SrAu3Ge2 in C2/m
functional: DFT-r2SCAN
reflectance (450 nm): 48 %
reflectance (550 nm): 56 %
reflectance (633 nm): 57 %
reflectance (650 nm): 57 %

Sc5Nb in Cmmm
functional: DFT-r2SCAN
reflectance (450 nm): 48 %
reflectance (550 nm): 53 %
reflectance (633 nm): 55 %
reflectance (650 nm): 56 %